Calculated properties

We ran r²SCAN on VXe15N16H16O48F32 in Cm and found that its calculated band gap with spin-orbit coupling is 1.12 eV. We ran HSE06 on GaAl$_7$N$_8$ in Cm, No. 8 and found that its calculated band gap with spin-orbit coupling is 5.23 eV. When Li$_{23}$AgNb$_8$O$_{32}$ in Cm, No. 8 is calculated with HSE06, the calculated band gap with spin-orbit coupling is 4.17 eV, the density is 4.16 g/cm³ and the energy above competing phases is 21 meV/atom. We ran HSE06 on NaCa$_8$SmTi$_{10}$Si$_{10}$O$_{50}$ in P1, No. 1 (remark: 4f levels left out) and found that its calculated band gap with spin-orbit coupling is 4.69 eV. We ran r2SCANh on Cu$_{16}$Ga$_{16}$Te$_{16}$SeS$_{15}$ in P1, No. 1 and found that its calculated band gap with spin-orbit coupling is 1.54 eV, its density is 5.41 g/cm³ and its energy above competing phases is 38 meV/atom. We ran HSE06 on Sr7ZnTi12O32 in Cm and found that its calculated band gap with spin-orbit coupling is 3.97 eV, its density is 4.26 g/cm³ and its energy above competing phases is 39 meV/atom. When CsK$_{15}$Bi$_8$Cl$_{40}$ in P1, No. 1 is calculated with HSEsol, the calculated band gap with spin-orbit coupling is 3.59 eV, the density is 3.62 g/cm³ and the energy above competing phases is 3 meV/atom. When In$_8$Al$_{23}$BiP$_{32}$ in P$\bar{4}$2m, No. 111 is calculated with r2SCANh, the calculated band gap with spin-orbit coupling is 1.09 eV, the density is 3.24 g/cm³ and the energy above competing phases is 38 meV/atom.